At the PET-OMat-S (machine-learned potential) level, neutral antisite P on the As sublattice in Ga2AlPAs2 (space group Imm2) (30-atom supercell, referenced to the pure elements) shows an E_f of -0.2 eV. At the GGA-PBEsol level, the (0001) facet of ilmenite-type calcium tin oxide (10.2-Å-thick slab) shows a surface energy σ of 0.9 J/m². At the GGA-PBE level, a Ba-on-K substitution in KBr (potassium bromide) (space group R-3m) (doped with 6.25% barium and biaxially strained by -2.4% in the (111) plane) (remark: doubtful: the moment doesn't fit the electron count, so bands are partly filled on this k-mesh) shows a theoretical width of the largest electronic gap close to EF of 4.157 eV and a theoretical energy separation between the highest filled and lowest empty states of 0.000 eV. Experiment gives undoped KBr (phase not stated) a band gap of 7.4 eV (single crystal, direct). According to GGA-PBEsol, a neutral In-on-Al antisite in ScIn2AlO6 (space group R3) (40-atom cell) has an average outward movement of the atoms coordinating the defect site of 0.171 Å and a largest displacement of a host atom of 0.205 Å. At the GGA-PBEsol level, the (100) surface of ThCr2Si2-type BaPd2As2 (space group I4/mmm) (6.7 Å film) shows a density of states N(E) averaged over approximately EF ± 0.2 eV of 0.551 states/eV per atom. At the rev-vdW-DF2 level, TiNbGa2 (space group Pmmm) shows a volume per atom of 16 Å³/atom. According to DFT-LDA, Zr substituting for Ti in TiSi (space group Cmmm) (6.25% Zr) has a density of states N(E) averaged over approximately EF ± 0.4 eV of 0.583 states/eV per atom. At the GGA-PBE level, the (0001) facet of NiSi2 (nickel disilicide) (space group P-3m1) (21.2-Å-thick slab) (remark: doubtful: it includes the strain energy of another functional's geometry) shows a surface energy σ of 1.4 J/m².